{"compound": "MgZnCd4Te6", "space_group": "#8", "method": "PBEsol", "electron effective mass m* [mₑ]": 0.08}
{"compound": "SnAsSe3", "system": "Ga on the Sn site (Ga_Sn) in a sheet, 1 in 6", "method": "PBE", "work function Φ [eV]": 4.92}